Simulation summary

Zn3S2Te [I-4m2] / TASK / me*: 0.22 m_e